Q: What does RPBE at r2SCAN's lattice give for a defect pair of Si substituting for Hf and an O vacancy (Si$_{Hf}$–V$_{O}$) in ordered Hf$_{0.5}$Zr$_{0.5}$O$_2$ (Pc) (polar ortho. phase, Hf and Zr (001) planes stacked alternately, O site of coordination number 3, net charge 0, C1 defect symmetry) (remark: the structure may be metastable in r2SCAN)?
A: The mean distance from Si to 2 O neighbours (for the defect's Si) is 1.719 Å.

Q: What does HSE06 at r2SCAN's lattice give for Si on Hf's site next to Si on Hf's site in HfSiO4 (I41/amd) (charge +3, C1 symmetry) (remark: further local modes may be missing)?
A: The mean distance from Si to 2 O neighbours (for the other of the defect's two Si) is 1.597 Å and the mean distance from Si to 3 O neighbours (for one of the defect's two Si) is 1.611 Å.

Task: estimate the PBEsol at r2SCAN's lattice result for a defect pair of Si substituting for Al and an Al vacancy (Si$_{Al}$–V$_{Al}$) in rhombohedral LaAlO$_3$ (defect charge -2, C1 point symmetry).
Answer: mean distance from Si to 2 O neighbours (for the defect's Si) 1.755 Å